First-principles data

At the r2SCAN meta-GGA level, Ca1 Ni2 Sn2 (space group C2/m, #12) shows a bulk modulus of 76 GPa.
According to r2SCAN meta-GGA, MgCl2·4H2O (space group Pbcn, #60) has a r2SCAN band gap before spin-orbit correction of 6.06 eV.
According to r2SCAN meta-GGA, B2 Ta3 (space group P4/mbm, #127) has a ρλ figure of merit along the worst transport axis of 18.0 ×10⁻¹⁶ Ω m².
According to r2SCAN meta-GGA, the 121Sb Mössbauer spectrum of Sr2Rh4SnSb3 (space group P-4m2) has a mean isomer shift δ with respect to InSb of 1.72 mm/s.
According to r2SCAN meta-GGA, Al3 In2 La3 Rh1 (space group P-62m, #189) has a CIE 1976 lightness of 77, a colour parameter a* of -1, a b* (CIELAB color) of 1 and a C* (CIELAB color) of 2.
At the r2SCAN meta-GGA level, Cu1 Pt1 Ru1 Ti1 (space group Pmmm, #47) shows a plasma energy ħω_p of 4.02 eV, a r.m.s. Fermi speed of 3.53 ×10⁵ m/s, a ρ·λ of 12.2 ×10⁻¹⁶ Ω m², a ħω_p,min of 3.17 eV, a ħω_p (max) of 4.84 eV and a ρ × λ (best axis) of 8.55 ×10⁻¹⁶ Ω m².
According to r2SCAN+rVV10, UIrS4 (space group P2/m) has a hole DOS mass mdh of 14 m₀, an effective valence band density of states (300 K) of 1.3e+21 cm⁻³ and a spacing between the uppermost valence band and the next one of like spin of 0.19 eV.
According to r2SCAN meta-GGA, Th4P3N2 (space group C2/m) has a volume of 22.3 Å3/atom.
At the r2SCAN meta-GGA level, Ga4 O8 Sn1 (space group C2/m, #12) shows an EFG tensor eigenvalue Vzz for Sn of -8.01 ×10²¹ V/m² and an electric field gradient asymmetry η at the tin nucleus of 0.63.
According to r2SCAN+rVV10, Li1 Pu1 Se4 U1 (space group Imma, #74) has a per-atom electron population of the occupied Se(4p) states of 4.5 and a selenium 4p band centre (filled states only, Fermi level at zero) of -2.92 eV.
As measured, K2HfF6 (C2/c) has a density of 4.76 g/cm³. At the r2SCAN meta-GGA level, K2HfF6 (space group C2/c) shows a shear modulus of 22.8 GPa, a modulus of elasticity of 59.1 GPa, a Poisson's ratio σ of 0.30, a ρ_calc of 4.80 g/cm3, a bulk modulus (K) of 47.2 GPa and an elastic anisotropy index Aᵁ of 0.65.
According to r2SCAN meta-GGA, As2 Ba1 Ru1 Ta1 (space group I-4m2, #119) has a λ at the reflectance dip of 650 nm and a dip reflectance of 35 %.